DFT results

According to ωB97M-V//ωB97X-D3(BJ), the protonolysis reaction Ga(CH3)3 + CH3CH(CH3)OH → Ga(CH3CH(CH3)O)(CH3)2 + CH4 in the gas phase has a reaction enthalpy ΔHr (298 K) of -89.5 kJ mol⁻¹, a ΔG_rxn (100 °C, 1 bar) of -76.9 kJ mol⁻¹, a ΔG_rxn (200 °C, 1 bar) of -73.0 kJ mol⁻¹, a ΔG_rxn (300 °C, 1 bar) of -68.9 kJ mol⁻¹ and a ΔG_rxn (400 °C, 1 bar) of -64.7 kJ mol⁻¹.
At the ωB97M-V//ωB97X-D3(BJ) level, the gas-phase formation of Ti(CH3)Cl2I and HCl from Ti(CH3)Cl3 and HI by protonolysis (remark: this method missed its lab check on transition metals' reaction enthalpies) shows a reaction enthalpy ΔHr (298 K) of 17.4 kJ mol⁻¹, a ΔG_rxn (100 °C, 1 bar) of 15.2 kJ mol⁻¹, a ΔG_rxn (200 °C, 1 bar) of 14.8 kJ mol⁻¹, a ΔG_rxn (300 °C, 1 bar) of 14.5 kJ mol⁻¹ and a ΔG_rxn (400 °C, 1 bar) of 14.2 kJ mol⁻¹.
At the r2SCAN-D4//ωB97X-D3(BJ) level, the gas-phase abstraction Ni(tmeda)Cl2 + NH2 → Ni(CH3N(CH3)CH2CHN(CH3)CH3)Cl2 + NH3 (tmeda: tetramethylethylenediamine) (remark: the same calculation in ωB97M-V missed its lab check on transition metals' reaction enthalpies; spin-contaminated) shows a reaction enthalpy ΔHr (298 K) of -102.4 kJ mol⁻¹.
According to PBE0-D3(BJ)//ωB97X-D3(BJ), the gas-phase protolysis Ni(CH2CHCH2)Cp + CH3CH2OH → Ni(CH2CHCH2)(CH3CH2O) + CpH (remark: the same calculation in ωB97M-V missed its lab check on transition metals' reaction enthalpies) has a reaction enthalpy ΔHr (298 K) of 128.7 kJ mol⁻¹.
At the r2SCAN-D4//ωB97X-D3(BJ) level, the gas-phase ligand exchange NbH2Cl3 + SiH4 → NbH3Cl2 + SiH3Cl (remark: not checked against measurements) shows a reaction enthalpy ΔHr (298 K) of 52.4 kJ mol⁻¹.
At the ωB97M-V//ωB97X-D3(BJ) level, the gas-phase reaction MoH2Cp2 + SiF(OH)(OSiH3)2 → MoH(OSiF(OSiH3)2)Cp2 + H2 (second reactant: a molecular model of a silanol beside a fluoride; surface modeled: silica) (remark: not checked against measurements) shows a reaction enthalpy ΔHr (298 K) of -19.1 kJ mol⁻¹, a ΔG_rxn (100 °C, 1 bar) of 15.3 kJ mol⁻¹, a ΔG_rxn (200 °C, 1 bar) of 24.4 kJ mol⁻¹, a ΔG_rxn (300 °C, 1 bar) of 33.3 kJ mol⁻¹ and a ΔG_rxn (400 °C, 1 bar) of 42.0 kJ mol⁻¹.
At the r2SCAN-D4//ωB97X-D3(BJ) level, the bimolecular gas-phase abstraction step CF3 + Al(CH3)2Cl → CHF3 + Al(CH2)(CH3)Cl shows a reaction enthalpy ΔHr (298 K) of -23.6 kJ mol⁻¹.
At the ωB97M-V//ωB97X-D3(BJ) level, the gas-phase ligand-exchange reaction Ti(CH3)Cl3 + BCl3 → TiCl4 + BCl2CH3 (remark: not checked against measurements) shows a reaction enthalpy ΔHr (298 K) of -88.2 kJ mol⁻¹, a ΔG_rxn (100 °C, 1 bar) of -86.6 kJ mol⁻¹, a ΔG_rxn (200 °C, 1 bar) of -85.6 kJ mol⁻¹, a ΔG_rxn (300 °C, 1 bar) of -84.4 kJ mol⁻¹ and a ΔG_rxn (400 °C, 1 bar) of -83.1 kJ mol⁻¹.
According to ωB97M-V//ωB97X-D3(BJ), the gas-phase oxidative addition CoCl2 + CH3CH2I → Co(C2H5)Cl2I (remark: this method missed its lab check on transition metals' reaction enthalpies; spin-contaminated; a ground state's spin is unsure) has a reaction enthalpy ΔHr (298 K) of 95.0 kJ mol⁻¹, a ΔG_rxn (100 °C, 1 bar) of 145.7 kJ mol⁻¹, a ΔG_rxn (200 °C, 1 bar) of 159.6 kJ mol⁻¹, a ΔG_rxn (300 °C, 1 bar) of 173.4 kJ mol⁻¹ and a ΔG_rxn (400 °C, 1 bar) of 187.0 kJ mol⁻¹.
According to r2SCAN-D4//ωB97X-D3(BJ), the gas-phase reaction Ru(C2H5)Cp(CO) + C6H5OH → RuH(OC6H5)(C2H5)Cp(CO) (second reactant: a molecular model of a phenolic hydroxyl; surface modeled: an oxidised carbon mask, or a resist) (remark: not checked against measurements; a species has a lower, rearranged form; the path may end in a higher isomer of the product) has a reaction enthalpy ΔHr (298 K) of 12.2 kJ mol⁻¹.
According to PW6B95-D3(BJ)//ωB97X-D3(BJ), the gas-phase ligand exchange Ir(Me-amd)(CO)2 + AlH3 → IrH(CO)2 + AlH2(Me-amd) (Me-amd: N,N'-dimethylacetamidinate) (remark: not checked against measurements) has a reaction enthalpy ΔHr (298 K) of -28.5 kJ mol⁻¹.
According to PBE0-D3(BJ)//ωB97X-D3(BJ), IrH(CO)4 + SiH3N(CH3)2 → Ir(N(CH3)2)(CO)4 + SiH4 (ligand exchange, gas phase) (remark: not checked against measurements) has a reaction enthalpy ΔHr (298 K) of 146.5 kJ mol⁻¹.